Simulation summary

1. B22P3S4 [P-3m1]: r2SCAN modulus of elasticity in shear 52 GPa, elastic modulus 125 GPa